La3Pd2Au3 [Cmcm], (010) surface, 10.5 Å film by DFT-HSE06 → mean density of states in a window of roughly ±0.2 eV centred on E_F 0.625 states/eV per atom
SeTe7TiZr3 [P3m1, trigonal] by MS0 (remark: doubtful: the k-mesh, or the interpolation on it, may be too coarse) → mean density of states in a window of roughly ±0.4 eV centred on E_F 0.351 states/eV per atom
HgSe2Te [C2/m, monoclinic], two-dimensional structure, 2 layers thick by MVS → E_vac − E_VBM 5.3 eV
cadmium oxide [I4/mcm, tetragonal], N_O center, site fraction 1/16 by TM (remark: doubtful: it includes the strain energy of another functional's geometry) → substitutional energy 4.5 eV
filled skutterudite As12LaRu4 [Im-3, cubic] by rev-vdW-DF2 → mean density of states in a window of roughly ±0.4 eV centred on E_F 0.435 states/eV per atom
La5RuSn2, slab model of the (010) surface, roughly 12 angstroms thick, using the ordered phase's crystallographic axes, outermost lanthanum atoms replaced by lutetium by DFT-r2SCAN → E_vac − E_F 3.3 eV
AgIn2Sn2 [I4mm, tetragonal] by DFT-r2SCAN → enthalpy of formation 0.1 eV per atom
LuClBr2 [C2/m] by PET-MAD-S 1.6+D3(BJ) (machine-learned potential) → G_VRH 6.50 GPa, Hill Young's modulus E_H 16.36 GPa, highest Γ-point phonon frequency of the simulation cell 253.5 cm⁻¹, Poisson's ratio ν_H in the Hill approximation 0.258
A15 Ta3Au [Pm-3n], Sn substituting for Au, 1 in 16 by DFT-HSE06 → mean density of states in a window of roughly ±0.4 eV centred on E_F 0.836 states/eV per atom
AgCl6Fr2In [Fm-3m, cubic], Pb_In center, site fraction 1/4 by TM → calculated largest gap near E_F 2.117 eV, calculated HOMO-LUMO gap 0.000 eV
InLaNi2 [P63/mmc, hexagonal] by DFT-PBEsol → K_0 74 GPa
FeMn2Ni6Pd3 [Amm2, orthorhombic] by DFT-r2SCAN → lattice constant a 3.601 Å, b 5.241 Å, c-axis length 15.70 Å
In2LaMgPd4 [R-3m, rhombohedral], Cd_Mg center, site fraction 1/4 by DFT-PBEsol → substitutional energy 0.8 eV
MgS2 [Pa-3, cubic], (1 1 0) slab, 8.6 Å thick layer by TPSS → E_vac − E_VBM 5.4 eV
BaLiSb [P63/mmc, hexagonal], Zn_Li center, site fraction 1/8 by MS1 → substitutional energy 1.2 eV
AuBiCuIn [P3m1, trigonal], neutral V_Cu center, 36 atoms per supercell by DFT-HSE06 → mean density of states in a window of roughly ±0.4 eV centred on E_F 0.329 states/eV per atom
Li2V2Os2SnPb [P-4m2] by DFT-HSE06 → density 11.42 g/cm3, mean nearest-neighbor separation 2.677 Å, mean nearest-neighbour (NN) distance of tin for a coordination number of 8 2.669 Å, mean nearest-neighbour (NN) distance of lead for a coordination number of 8 2.705 Å
V5Ru6Si [Cmmm], (010) surface, 19.0 Å film by DFT-PBEsol → E_vac − E_F 4.9 eV
Ca4Ge3Pt4Si [R3, rhombohedral] by rev-vdW-DF2 → mean density of states in a window of roughly ±0.4 eV centred on E_F 0.312 states/eV per atom
rhombohedral potassium niobate, Zn_Nb center, site fraction 1/7 by DFT-PBEsol (remark: doubtful) → substitutional energy 10.2 eV
V3Mo4 [I4/mmm], (100) surface, 4.6 Å film by DFT (LDA) (remark: doubtful: it includes the strain energy of another functional's geometry) → surface energy σ 3.7 J/m2
NiPTa [Pnma, orthorhombic], (1 0 0) slab, 9.1 Å thick layer by HISS → mean density of states in a window of roughly ±0.2 eV centred on E_F 0.350 states/eV per atom
Au8CuIn2 [Immm], (001) surface, 5.9 Å film by DFT-PBEsol (remark: doubtful) → mean density of states in a window of roughly ±0.2 eV centred on E_F 0.295 states/eV per atom
L21 InPd2Ti, Co_Pd center, site fraction 1/16 by DFT-r2SCAN → mean density of states in a window of roughly ±0.4 eV centred on E_F 0.693 states/eV per atom, spin polarization P close to the Fermi level -0.27 %, net spin magnetic moment per cell 0.805 μ_B, highest spin moment of any atom 1.723 μ_B
Ba8ZnGa2 [P-1] by DFT-HSE06 → mean density of states in a window of roughly ±0.4 eV centred on E_F 0.825 states/eV per atom
Al5Co4Ti [P4/mmm, tetragonal], Pd_Co center (site 2 of 2), site fraction 1/16 by r2SCAN+rVV10 → mean density of states in a window of roughly ±0.4 eV centred on E_F 0.509 states/eV per atom
MgHgTe2 [I-42d], (110) surface, 9.1 Å film by DFT-r2SCAN → electron affinity (EA) 3.8 eV
rock salt neptunium monoselenide, (1 1 0) slab, 6.0 Å thick layer by DFT-r2SCAN → mean density of states in a window of roughly ±0.2 eV centred on E_F 0.883 states/eV per atom, spin polarization P close to the Fermi level 61.92 %, highest spin moment of any atom 4.141 μ_B
TaFe4Al3 [P4/mmm], (110) surface, 10.3 Å film by DFT-PBEsol → surface energy σ 2.4 J/m2
La6Hf2Sc [Immm] by PET-OMat-S (machine-learned potential) → atomic volume 32 Å3/atom
HfLi2S4Zn [P-42m, tetragonal] by vdW-DF3-opt2 → atomic volume 21 Å3/atom
CaSnSeS [I-4m2] by DFT-HSE06 → calculated bandgap energy 0.0 eV